Computed values

| compound | symmetry | method | result |
|---|---|---|---|
| V2Cr6Mn | C2/m | r2SCAN | single-crystal elastic constant C46 1.8 GPa |
| TaPd₂Pt₅ intermetallic | #139 | r2SCAN | ΔH_f -0.46 eV atom⁻¹ |
| ScMoO₄Cl | #12 | r2SCAN | VB1–VB2 splitting 0.00 eV |
| copper technetium oxide (CuTcO₄) | #63 | r2SCAN | n-type DOS effective mass 0.80 m_0; electron effective density of states (Nc) at room temperature 1.8e+19 per cm³; spacing of the two lowest CBs 0.23 eV; hole mass 1.7 m_0; hole DOS mass m_dh 2.0 m_0; valence-band effective DOS at room temperature 7.1e+19 per cm³ |
| Sr2In | Pnma | r2SCAN | single-crystal elastic constant C11 27.8 GPa; single-crystal elastic constant C12 17.2 GPa; single-crystal elastic constant C13 11.0 GPa; single-crystal elastic constant C22 42.0 GPa; single-crystal elastic constant C23 16.8 GPa; single-crystal elastic constant C33 47.0 GPa |
| La₂Cu₄Zn₃Ga intermetallic | #115 | r2SCAN | plasma frequency ω_p 3.79 eV; √⟨v_F²⟩ 4.17 ×10⁵ m/s; λ × ρ_0 15.5 ×10⁻¹⁶ Ω m²; ω_p,min 3.09 eV; highest plasma frequency ω_p in any direction 4.10 eV; resistivity × MFP along the best axis 13.0 ×10⁻¹⁶ Ω m² |
| LiPuO2(AsO4) | P-1 | r2SCAN | single-crystal elastic constant C11 72.1 GPa; single-crystal elastic constant C12 34.0 GPa; single-crystal elastic constant C13 50.8 GPa; single-crystal elastic constant C22 67.4 GPa; single-crystal elastic constant C23 51.1 GPa; single-crystal elastic constant C33 113 GPa |
| cesium zinc chromium iodide (CsZn₂CrI₈) | #148 | r2SCAN+U+rVV10 | net magnetic moment μ 0.25 μB/atom |
| Na3UTi2S6 | C2/m | r2SCAN | density of states at the Fermi energy including spin-orbit interaction 0.35 per eV per atom |
| rubidium manganese antimonide (Rb₇Mn₁₂Sb₁₂) | #12 | r2SCAN+rVV10 | mean Bader atomic volume of rubidium 29.4 Å³; mean Bader atomic volume of manganese 16.5 Å³; mean Bader atomic volume of antimony 42.6 Å³ |
| BaZnSbH | #129 | r2SCAN | V/N 24.0 A^3/atom |
| magnesium nickel fluoride (MgNiF₄) | #65 | r2SCAN+U | V/N 11.0 A^3/atom |
| La6InGe2 | Immm | r2SCAN | mean Bader atomic volume of lanthanum 30.6 Å³; mean Bader atomic volume of indium 44.0 Å³; mean Bader atomic volume of germanium 30.4 Å³ |
| palladium ditelluride | #58 | r2SCAN+rVV10 | L* 78; a* coordinate in CIELAB color space 3; yellowness (b*) 11; C* value in CIELAB color space 11 |
| Cs₂(SeH)I | #11 | HSE06 | calculated electronic band gap 4.09 eV |
| uranium tin chloride (USnCl₆) | #163 | r2SCAN+U shifted to the HSE06 gap | photon energy at which the direct absorption coefficient reaches 1 μm⁻¹ 2.84 eV; calculated offset of the absorption onset above the band gap 0.23 eV; photon energy at which the direct absorption coefficient reaches 10 μm⁻¹ 3.59 eV; 589 nm absorption coefficient due to k-conserving transitions 0.00 per μm; ideal solar cell efficiency for a 0.5 μm thick absorber with direct absorption only 5.5 % |